Calculated properties

* tantalum vanadium sulfide Ta$_3$V$_{14}$S$_{32}$ [#164]: r²SCAN ⟨γ⟩_Wulff 0.27 J m⁻², Wulff area fraction of the main facet family 47 %, ECS flatness 1.84, elongation of the Wulff shape 1, Wadell sphericity of the Wulff polyhedron 0.87, formation energy at a particle size of 5 nm -1.060 eV atom⁻¹
* Zr10Pb3B16 [P3m1]: r²SCAN ⟨γ⟩_Wulff 0.63 J m⁻²
* NaTa$_4$Bi intermetallic [#129]: r²SCAN ⟨γ⟩_Wulff 0.64 J m⁻², Wulff area fraction of the main facet family 64 %, ECS flatness 3.5, elongation of the Wulff shape 1, formation energy at a particle size of 5 nm 0.130 eV atom⁻¹
* ScPd$_2$ intermetallic [#180]: r2SCAN+rVV10 ⟨γ⟩_Wulff 1.88 J m⁻², Wulff area fraction of the main facet family 39 %, ECS flatness 1, elongation of the Wulff shape 1.02, Wadell sphericity of the Wulff polyhedron 0.97, formation energy at a particle size of 5 nm -0.627 eV atom⁻¹